HSE06 run on B27 titanium monosilicide, biaxial ε∥ = +0.5%, (001) plane finished: computed band-gap energy = 0.00 eV [measured: unstrained TiSi (Pnma): band gap = 0 eV (metallic, no gap)]